According to SevenNet-l3i5 (machine-learned potential), anatase-type ZrO2 (I41/amd) has a ΔE (vs. P42/nmc phase) of -26.93 meV/atom.
According to DFT-LDA, ZrSe2 (Fm-3m) (remark: doubtful: it includes the strain energy of another functional's geometry) has a ΔE (vs. P42/nmc phase) of 58.66 meV/atom.
At the GGA-PBEsol level, anatase HfO2 (I41/amd) shows a ΔE (vs. P42/nmc phase) of -7.26 meV/atom.